{"compound": "Hf1 Mn4 Sn1", "space_group": "No. 216", "method": "r²SCAN", "Hf 5d contribution to N(EF) in states per eV per Hf atom": 0.62, "Mn 3d contribution to N(EF) in states per eV per Mn atom": 0.65, "Sn 5s contribution to N(EF) in states per eV per Sn atom": 0.050, "Sn 5p contribution to N(EF) in states per eV per Sn atom": 0.21}
{"compound": "Cr2VTe6", "space_group": "C2/m", "method": "r2SCAN+rVV10", "Cr 3d contribution to N(EF) in states per eV per Cr atom": 0.21, "V 3d contribution to N(EF) in states per eV per V atom": 0.93, "Te 5s contribution to N(EF) in states per eV per Te atom": 0.006, "Te 5p contribution to N(EF) in states per eV per Te atom": 0.31}